Formula & Space group & System & Method & Result \\
\hline
tetragonal Sr2CaInN3 (strontium calcium indium nitride) & P4/mmm & - & HSE & density of states within about 0.2 eV of the Fermi level 0.141 states/eV per atom \\
SrCaMg4Si2Sn2 & Amm2 & - & HSE & calculated band gap 0.0 eV \\
Tl2SrPbBr6 & R3 & - & SevenNet-l3i5 (machine-learned potential) & elastic Debye temperature 99.10 K \\
Nb2Cr3Mo & R-3m & -0.5% biaxial strain in the (0001) plane & HSE & lowest optical phonon at the zone centre (negative if imaginary) 163.3 cm⁻¹ \\
monoclinic MgWSe4 (magnesium tungsten selenide) & P2/c & - & r²SCAN & lowest optical phonon at the zone centre (negative if imaginary) 36.58 cm⁻¹ \\
rhombohedral GeSi6C & R3m & - & LDA & volume 18 Å³/atom \\
CaAgSi3 & I4mm & - & WC & volume 19 Å³/atom \\
cubic W3Te (tungsten telluride) & Pm-3n & - & PET-OMAD-S (machine-learned potential) & energy of formation 0.7 eV/atom \\